First-principles data

r2SCAN+rVV10 predicts that a perovskite SrTiO$_{3}$/LaAlO$_{3}$ (111) superlattice (3 and 1 cation planes in turn, stress-free) (remark: not checked against measurements) has an energy relative to 0.75 perovskite SrTiO3 + 0.25 perovskite LaAlO3 of 23.7 meV per formula unit.